Calculated properties

Task: estimate the r²SCAN+rVV10 result for a neutral O vacancy (V_O) in INaNiO6 (No. 149) (pure-element reservoirs, 27-atom supercell) (remark: doubtful: it includes the strain energy of another functional's geometry).
Answer: defect formation enthalpy ΔH_f 2.12 eV

Q: What does LDA give for a neutral Sb vacancy (V_Sb) (site 1 of 2) in AsP2Sb3Sc6 (No. 12) (pure-element reservoirs, 36-atom supercell) (remark: doubtful: it includes the strain energy of another functional's geometry)?
A: The defect formation enthalpy ΔH_f is 2.84 eV.

Task: estimate the PET-OMAD-S (machine-learned potential) result for a neutral Si vacancy (V_Si) in MoNbSi (No. 62) (pure-element reservoirs, 24-atom supercell).
Answer: defect formation enthalpy ΔH_f 3.40 eV

Task: estimate the HSE06 result for a neutral In vacancy (V_In) in InTi2W (No. 123) (pure-element reservoirs, 32-atom supercell) (remark: doubtful: it includes the strain energy of another functional's geometry).
Answer: defect formation enthalpy ΔH_f 2.88 eV